{"compound": "ordered Hf0.75Zr0.25O2", "space_group": "P-42m", "system": "-1% [001] uniaxial strain", "method": "PBEsol", "static dielectric constant": 61.9}
{"compound": "TaNbO5", "space_group": "Pmn2_1", "system": "(010) plane strained biaxially by -0.75%", "method": "PET-MAD-S 1.6+D3(BJ) (machine-learned potential)", "volume [Å3/atom]": 13.7}
{"compound": "HfNbSi2O8", "space_group": "P2", "system": "-3.6% uniaxial strain along [100], other dimensions held", "method": "PBE", "remark": "doubtful: the average over energy may be far from the value at the Fermi level itself, and can even change the other way", "density of states N(E) averaged over approximately E_F ± 0.4 eV [states/eV per atom]": 0.305}
{"compound": "Ga7PAs6", "space_group": "R3", "method": "PET-MAD-S 1.6 (machine-learned potential)", "volume [Å3/atom]": 22.4}
{"compound": "sodium carbonate", "space_group": "P6_3/mmc", "system": "(0001) plane strained biaxially by +1.5%", "method": "WC", "electron effective mass m* [m0]": 0.61}
{"compound": "BAlSb2", "space_group": "R3m", "system": "(0001) plane strained biaxially by +1%", "method": "MACE-MPA-0 (machine-learned potential)", "volume [Å3/atom]": 24.2}
{"compound": "sodium antimony disulfide", "space_group": "R-3m", "method": "MACE-MPA-0 (machine-learned potential)", "bulk modulus [GPa]": 41}
{"compound": "Li6PBi", "space_group": "P-6m2", "method": "PBEsol", "softest optical mode frequency at q = 0 (negative if unstable) [cm-1]": 79.62}
{"compound": "BaAl2HfO6", "space_group": "Imm2", "method": "MACE-MPA-0 (machine-learned potential)", "softest optical mode frequency at q = 0 (negative if unstable) [cm-1]": -179.0}
{"compound": "orthorhombic perovskite BTO", "system": "-0.75% [001] uniaxial strain", "method": "HSE06", "calculated direct band gap [eV]": 3.827, "experimental value": "unstrained BaTiO3 (tetragonal, P4mm): smallest direct gap 3.13 eV (single crystal, 298 K, from k^2 extrapolation, optical absorption edge)"}
{"compound": "scandium chloride", "system": "two-dimensional crystal", "method": "LDA+U", "electron affinity (EA) [eV]": 4.49}
{"compound": "PtSn3S7Se", "space_group": "P3m1", "method": "r2SCAN+rVV10", "electron effective mass m* [m0]": 0.49}
{"compound": "ordered Sr0.5Ca0.5Sb2O6", "space_group": "P-31m", "method": "r2SCAN", "remark": "doubtful: it includes the strain energy of another functional's geometry", "formation enthalpy [eV per atom]": -2.14}
{"compound": "Ru4Pt2NiAl7", "space_group": "P4mm", "system": "at 4 GPa", "method": "PET-MAD-S 1.6 (machine-learned potential)", "volume [Å3/atom]": 13.1}
{"compound": "Hg3S2Te", "space_group": "P3m1", "method": "LDA", "formation enthalpy [eV per atom]": -0.21}
{"compound": "In2SbCl", "system": "two-dimensional crystal", "method": "vdW-DF-C09", "remark": "doubtful", "ionization potential [eV]": 4.61}
{"compound": "HgMn2O4", "space_group": "C2/c", "method": "PBE", "volume [Å3/atom]": 12.6}
{"compound": "Fe3PtNi4", "space_group": "P4/mmm", "system": "+0.5% uniaxial strain along [001]", "method": "PBEsol", "volume [Å3/atom]": 11.4}
{"compound": "AuIn4", "space_group": "Ccce", "system": "-1% biaxial strain in the (010) plane", "method": "r2SCAN", "remark": "doubtful", "strain energy [meV/atom]": 0.922}
{"compound": "ordered Ge2.5Si0.5N4", "space_group": "F-43m", "method": "LDA", "calculated electronic band gap [eV]": 1.79}
{"compound": "zinc-blende silicon carbide", "method": "HSE06+D3(BJ)", "calculated electronic band gap [eV]": 2.25, "experimental value": "band gap 2.2 eV (3C, bulk)"}
{"compound": "Pb2SbNbTe6", "space_group": "P-3m1", "method": "vdW-DF-cx", "calculated electronic band gap [eV]": 0.00}
{"compound": "LiF", "space_group": "Fm-3m", "method": "HSE03", "calculated electronic band gap [eV]": 11.95, "experimental value": "band gap 13.6 eV (direct, at zone centre)"}
{"compound": "NbGe2Sb", "space_group": "R3m", "system": "at the lattice parameters of VGe2Sb", "method": "PBE+SOC", "calculated electronic band gap [eV]": 0.00}